According to r²SCAN+rVV10, a surface O atom (bonded to 3 Ti; 0.6 Å below the surface's top heavy atom; one of 6 alike) of bare TiO2 anatase (101) surface has a shortest bond length O-Ti of 1.97 Å and a longest bond length O-Ti of 1.99 Å.